First-principles data

PET-OMAD-S (machine-learned potential) gives HgRuMo (I4mm, #107) a cell volume per atom of 16.2 Å3/atom.
PET-MAD-S 1.6+D3(BJ) (machine-learned potential) predicts that Pb2MgI6 (C2/m, #12) (-1.5% [010] uniaxial strain) has a cell volume per atom of 39.9 Å3/atom.
HSE06 gives Al3NPAs (P3m1, #156) (-1% [1-100] uniaxial strain) a cell volume per atom of 17.4 Å3/atom.
r²SCAN gives Li2KRbSe2 (P4mm, #99) a cell volume per atom of 25.6 Å3/atom.
r²SCAN predicts that TiRhZn (C2/c) has a cell volume per atom of 14.4 Å3/atom.
r²SCAN+SOC predicts that RuNb3 (Immm, #71) has a cell volume per atom of 16.8 Å3/atom.
LDA predicts that HfCo2Cu (P4/mmm) has a cell volume per atom of 12.1 Å3/atom.
OFR2 gives NiAs-type aluminium phosphide (P6_3/mmc, #194) (under 2 GPa) a cell volume per atom of 15.7 Å3/atom.